Simulation summary

We ran GGA-PBEsol on rutile TiO2 with 2 Al for Ti and 1 O vacancy in 16 formula units (lowest arrangement found, (101) film clamped to the lattice of IrO2, space group P1, the ideal rutile cell's axes, single domain at 0 K and fixed strain) (remark: the same calculation in r2SCAN+rVV10 missed its lab check; the rutile cell can't hold a distortion that may lower it; functionals give different space groups; for one orientation of the dopants; seems to include a switch that may be irreversible; the cell is polar, so this may be a frozen ferroelectric's response; undoped rutile TiO2 comes out much too soft) and found that its cross-plane relative permittivity εr from the D–E chord between ±1 MV/cm is 227, its field-induced polarization perpendicular to the film at 1 MV/cm, for the stiffer field polarity is 13.03 μC/cm2 and its stored energy density at an out-of-plane field of 1 MV/cm in the stiffer direction is 5.14 J/cm³.

We ran RPBE//r2SCAN+rVV10 on the reaction La(OCH3)2* + F* + Si(CH3)3(OCH3)(g) → La(OCH3)3* + SiF(CH3)3(g) at a top La atom (originally bonded to 9 F) on (0001) surface of LaF3 (1.33 nm² surface cell) (remark: not checked against measurements) and found that its energy change on ligand uptake is 0.42 eV.

We ran rev-vdW-DF2 on the acetylacetonate species Zn(C2H5)(acac) adsorbed on the (111) face of copper (acac: acetylacetonate) and found that its ZPE change on adsorption is -0.03 eV, its net Bader charge of the adsorbate is -0.09 e, its adsorbate-induced work function change, one adsorbate per 1.41 nm² is -0.57 eV and its wavenumber of the stiffest harmonic adsorbate mode is 3062 1/cm.

When thermal ALD of NbSi2 on Si-terminated NbSi2(10-12) from NbCp(CO)4, then SiH3Cl (doses: 10 Pa for 2 s then 100 Pa for 10 s, with 5 s purges) is calculated with a mean-field microkinetic model on RPBE//rev-vdW-DF2 (worse than guessing on published processes) (remark: this model missed its lab check; the model has no sink for the precursor's carbon, so any that stays limits growth; saturation is unsure, as dense layers rebuild the surface; no growth of NbSi2; that may be false, as this functional puts deposition too far uphill), the net GPC (Nb, 400 °C) is 0.00 atoms/nm² and the net GPC (Si, 400 °C) is 0.00 atoms/nm².

When antipolar orthorhombic Pbca Hf0.5Zr0.5O2 with a germanium cation fraction of 6.25% (epitaxial constraint: polar phase (001), biaxial strain -1%, orientation of lowest energy for this phase, 1 SQS, Hf15Zr15Ge2O64) is calculated with r2SCAN+rVV10 (remark: not checked against measurements), the relative energy with respect to the ferroelectric Pca2_1 film is 1.3 meV per formula unit.

When an isolated pair of neutral K and Se atoms (lowest electronic state found, spin-unrestricted) is calculated with scalar-relativistic r2SCAN, the total spin squared ⟨S²⟩ at an interatomic distance of 0.2 Å is 0.75, the total spin squared ⟨S²⟩ at an interatomic distance of 0.25 Å is 0.75, the total spin squared ⟨S²⟩ at an interatomic distance of 0.3 Å is 0.75, the total spin squared ⟨S²⟩ at an interatomic distance of 0.35 Å is 0.75, the total spin squared ⟨S²⟩ at an interatomic distance of 0.4 Å is 0.75 and the total spin squared ⟨S²⟩ at an interatomic distance of 0.45 Å is 3.76.

When Mo(CO)6 adsorbed on a full inhibitor layer of butanoic acid (bound by nPrCOOH + OH* → C4H7O2* + H2O; 4.5 per nm²) on amorphous Al2O3 with 7.2 OH per nm² (1.11 nm² cell, gas at 10 Pa) is calculated with transition-state theory on rev-vdW-DF2//r2SCAN+rVV10 (remark: not checked against measurements; one patch of a glass that a learned potential made; the slab has a lower form; with estimated vibrations), the lg θeq for molecular adsorption at 250 °C, with no reactions considered is -9.3.

When the aqueous conversion of [Co(CH2N5)(H2O)5]⁺ (octahedral, quartet, ligand bound by 1 ring N) to [Co(CH2N5)(H2O)4]⁺ (trigonal bipyramidal, quartet, ligand bound by 1 ring N) (balanced by liquid water; ligand, in any protonation state: 5-aminotetrazolate) is calculated with PBE0-D3(BJ)/SMD//B3LYP-D4 with no outer waters (remark: not checked against measurements), the standard-state Gibbs free energy change (25 °C) is 16.0 kJ/mol.

When the fifth transition state in the aqueous cleavage of the Si-N bond of SiH(NH2)2-NHSiH3 (a cluster model of hydrogen-rich nitride or polysilazane) by HF (3 further explicit waters, etchant at 1 mol/L, associative path; at this point: Si-N breaks and H transfer) is calculated with ωB97M-V/SMD//B3LYP-D4, the Wiberg bond order between the central Si and the leaving N is 0.16, the net atomic charge of the silicon centre from intrinsic atomic orbitals is 1.61 e and the IAO partial charge of the leaving nitrogen atom is -1.00 e.

When rock salt AlN with Mg on 25% of the cation sites and Mo on 8.33% of the cation sites (stress-free, one quasi-random Al32Mg12Mo4N48 cell) is calculated with HSE06 on r2SCAN+rVV10 geometries (remark: this method missed its lab check), the theoretical band gap (counting any defect levels) is 1.5 eV.

When adsorbed OSiO on Al-terminated RuAl(100) is calculated with r2SCAN+rVV10//rev-vdW-DF2 (remark: the same calculation in rev-vdW-DF2 missed its lab check), the formation energy E_f with respect to gaseous H2O, SiH4 and H2 is -2.95 eV.

We ran r2SCAN+rVV10 on the reaction Si-O + H2O → Si-OH + H-O of one molecule with one Si-O bond in amorphous SiO2 with one OH group per six Si atoms (Si36O75H6 model) (single 1.63 Å bond picked for low TS energy, attacked Si 4-fold coordinated by O, leaving O 2-fold coordinated by Si, bond angle at that O 138°) (remark: this method missed its lab check on reaction energies; the glass is a bond-switching model) and found that its reaction energy relative to the gas-phase molecule and the pristine glass (negative = exothermic) is -0.31 eV.

When an O atom (neighbours Ga at 1.81 Å (which has 4 O), Ga at 1.89 Å (4 O), Zn at 2.04 Å (4 O)) in low-density amorphous InGaZnO4 (4.75 g/cm³) (melt-quench model no. 4, without defects, 1 eV smearing, energy calibration from the experimental ZnO peak position) is calculated with r2SCAN with a full core hole (remark: such values missed their lab check; a learned potential made the glass), the photon energy at which the O K-edge absorption cross section first reaches 0.25 Mb is 532.03 eV, the centroid energy of the O K-edge absorption spectrum between 528 and 548 eV is 538.53 eV and the O K-edge absorption peak energy (single peak) is 534.5 eV.

When an O atom (bonded to 3 In and 1 Zn; 2.86 Å from the defect) at interstitial H (charge -1; as H on metal; nearest metals In at 1.8 Å, Ga at 2.2 Å, Zn at 2.3 Å, In at 3.1 Å and In at 3.3 Å) in amorphous In-Ga-Zn oxide (In:Ga:Zn = 3:1:2) is calculated with r²SCAN (remark: not checked against measurements; a learned potential made the glass; usually not the lowest form at this charge; without the cell's charged background, about 0.2 eV higher per unit of positive charge; with the core hole its sign may differ), the initial-state ΔBE(O 1s) vs. the O mean in the defect-free film is -0.26 eV and the change in the atom's initial-state O 1s binding energy on introducing the defect is -0.22 eV.

When the aqueous cleavage of the Si-O bond of SiF3-OSi(OH)3 (a cluster model of SiO2) by H2SO4 (3 further explicit waters, etchant at 1 mol/L, its parts already together, associative path) is calculated with LC-ωPBE-D3(BJ)/SMD//B3LYP-D4 (remark: this method missed its lab check; no saddle was found, so a constrained structure stands in for it), the Gibbs free energy of the first transition state (Si-O bond formation) relative to the separated reactants at 25 °C is 41.1 kJ/mol.

We ran LAK on r2SCAN geometries on an O atom (neighbours Zn at 1.99 Å (which has 4 O), Zn at 2.01 Å (4 O), Zn at 2.03 Å (3 O), Zn at 2.04 Å (4 O); 3.33 Å from the defect) at an O vacancy holding two H (charge 0; as two H on metals; the missing O was bonded to 2 In and 2 Zn; nearest metals Zn at 1.9 Å, Zn at 2.3 Å, In at 2.4 Å, In at 2.6 Å and Zn at 2.7 Å) in amorphous indium zinc oxide with an atomic In:Zn ratio of 1:3 (remark: such values missed their lab check; a learned potential made the glass; includes a lasting rearrangement of the glass) and found that its NQCC C_Q for ¹⁷O is 3.77 MHz and its EFG asymmetry parameter η is 0.57.

We ran r2SCAN-D4//ωB97X-D3(BJ) on the gas-phase dissociative ionization e⁻ + SiMe2(NHSiMe3) → SiMe(NHSiMe3) + CH3⁺ + 2 e⁻ (remark: not checked against measurements) and found that its thermodynamic threshold energy at 0 K is 12.38 eV.

We ran B2GP-PLYP-D3(BJ)//ωB97X-D3(BJ) on the gas-phase ion-pair formation e⁻ + SbBr2(NH2) → SbBr2⁺ + NH2⁻ + e⁻ (remark: not checked against measurements) and found that its thermodynamic threshold energy at 0 K is 10.16 eV.

We ran rev-vdW-DF2//r2SCAN+rVV10 on the reaction Te (adatom) + As (top layer) → Te (top layer) + As (adatom) (an adatom's exchange into the top layer) on clean GaAs (110) (1.35 nm² surface cell) (remark: not checked against measurements) and found that its energy of reaction is 0.08 eV.

We ran CCSD(T)//ωB97X-D3(BJ) on the protolysis reaction TaF5(g) + (CH3)2NNH2(g) → Ta(CH3N(CH3)NH)F4(g) + HF(g) (remark: the same calculation in ωB97M-V missed its lab check on activation energies; the saddle lies below the separated products; its basis overbinds saddles with such heavy atoms, so the barrier is probably too low) and found that its singlet TS enthalpy relative to isolated reactants (T = 298 K) is -8.3 kJ/mol.

We ran HSE06 on r2SCAN geometries on a Zn atom (neighbours O at 1.87, 1.90 and 1.93 Å; nearest metal Ga at 2.86 Å; 1.94 Å from the defect) at an O vacancy (charge +1; the missing O was bonded to 2 In and 2 Zn; nearest metals Zn at 1.9 Å, In at 2.0 Å, In at 2.5 Å, Zn at 3.0 Å and Ga at 3.4 Å) in amorphous InGaZnO_x (In/Ga/Zn molar ratio 1/1/2) (remark: a learned potential made the glass; this form is never the stable one in HSE06) and found that its s-projected atomic spin population (PAW sphere) is 0.007 electrons, its p component of the local spin magnetization in the PAW sphere is 0.024 electrons and its local d spin magnetization in the PAW sphere is 0.011 electrons.

When an extra Cu atom in hydrogenated amorphous silicon, with 10% H (charge -1, mean over cells' lowest sites) is calculated with r²SCAN (remark: this method missed its lab check; a learned potential made the glass), the nearest-neighbour distance from Cu is 2.29 Å.

We ran rev-vdW-DF2 on the decomposition of adsorbed Ta(CH3)3Cl to adsorbed Ta(CH3)3 and adsorbed Cl on the nitrogen-terminated (10-11) face of ε-TaN (remark: this method puts whole depositions too far uphill) and found that its surface reaction energy ΔE, each adsorbate in its own cell is -0.53 eV.

When dissolved Ni in Ti2N (space group P42/mnm) (rich limits set by the pure elements or spontaneous vacancies, ignoring other compounds) is calculated with PBEsol on r2SCAN geometries (remark: the same calculation in r2SCAN missed its lab check), the Q (V_Ti mechanism, equilibrium, Ti-rich, from the most stable site) is 6.51 eV and the Q (V_Ti mechanism, equilibrium, N-rich, from the most stable site) is 3.72 eV.

We ran LAK on r2SCAN geometries on an O atom (bonded to 1 In and 2 Ga; 3.21 Å from the defect) at an O vacancy holding one H (charge +1; as H on metal; the missing O was bonded to 3 In; nearest metals In at 2.0 Å, In at 2.1 Å, In at 2.5 Å, Ga at 3.2 Å and In at 3.5 Å) in amorphous In-Ga oxide (In:Ga = 1:1) (remark: such values missed their lab check; a learned potential made the glass) and found that its NQCC C_Q for ¹⁷O is 6.20 MHz.

We ran RPBE//r2SCAN+rVV10 on a neutral Ge atom on C's site in H-covered diamond(111) (0.88 nm² cell) (remark: r2SCAN+rVV10 missed its lab check) and found that its segregation energy from the eighth atomic layer to the top atomic layer (negative if favourable) is -2.66 eV, its segregation energy from the eighth atomic layer to the second atomic layer (negative if favourable) is -1.79 eV, its segregation energy from the eighth atomic layer to the third atomic layer (negative if favourable) is -0.73 eV and its segregation energy from the eighth atomic layer to the fourth atomic layer (negative if favourable) is -0.15 eV.

We ran HSE on the (331)[1-10] symmetric tilt grain boundary in rutile SnO2 (remark: from thin grains and few k-points, so it can be tenths of an eV off; the two grains' band edges are offset, which narrows the gap; a lower structure may exist) and found that its theoretical forbidden gap is 2.35 eV, its highest occupied eigenvalue relative to the bulk VBM is 0.31 eV and its lowest empty level referenced to the bulk CBM is -0.01 eV.

When the first transition state in the aqueous cleavage of the Si-H bond of Si(SiH3)2(OH)-H (a cluster model of silicon) by HF (3 further explicit waters, etchant at 1 mol/L, associative path; at this point: Si-F forms and 2 H transfers) is calculated with B3LYP-D4/C-PCM, the Si-H bond distance (bond to the leaving group) is 1.480 Å, the imaginary frequency magnitude is 399 1/cm, the Si-F distance (forming bond) is 2.066 Å and the entering group–reaction centre–leaving group angle is 81 deg.

We ran r2SCAN-D4//ωB97X-D3(BJ) on gaseous SnH3(OH) (name: trihydrido(hydroxo)tin) (remark: not checked against measurements; the ion is at best metastable) and found that its adiabatic electron affinity is 0.10 eV and its vertical electron detachment energy of the anion is 1.38 eV.

When the dissociation of adsorbed CH2C into adsorbed CHC and H on Mo(110) is calculated with harmonic transition-state theory on rev-vdW-DF2 (remark: this method missed its lab check on barriers; the saddle is mainly another motion than the bond's breaking), the log10(k1/s⁻¹), forward step, T = 200 °C is 11.7, the log10(k1/s⁻¹), forward step, T = 300 °C is 11.8, the log10(k1/s⁻¹), forward step, T = 400 °C is 11.9 and the log₁₀(k_−1/s⁻¹), reverse step, per site with θ = 1 for each reacting adsorbate, T = 300 °C is 3.2.

We ran ωB97M-V/SMD//B3LYP-D4 with no outer waters on the monoanion [MoO2(C4H4O6)(OH)(H2O)]⁻ in water solution (distorted octahedral, singlet, ligand bound by 1 alcohol O and 1 carboxyl O, protonated at alcohol O and carboxyl O; ligand, in any protonation state: L-tartrate) and found that its Wiberg bond order from Mo to the ligand's alcohol O is 0.67, its Wiberg bond order between molybdenum and the coordinated carboxyl oxygen is 0.27, its lowest Mo–oxo Wiberg bond index is 1.67, its highest Mo–oxo Wiberg bond order is 1.69, its molybdenum–hydroxo Wiberg bond order (WBO) is 0.74 and its Wiberg bond index (WBI) of the Mo–water bond is 0.16.

When the reaction Al(N(CH3)2)3Cl* → Al(N(CH3)2)2Cl* + N(CH3)2* on Al/Co-terminated CoAl(110) is calculated with rev-vdW-DF2 (remark: the program warned about an electronic state), the Al-N separation at the saddle point for the dissociating bond is 2.50 Å, the magnitude of the imaginary vibrational wavenumber at the saddle point, slab kept rigid is 80 1/cm, the net QTAIM charge on the adsorbate in the transition state is -0.54 e and the ZPE correction to the forward barrier is -0.06 eV.